MgIn2S3 [P-3m1] was studied in r2SCAN, where its calculated bandgap equals 0.0 eV.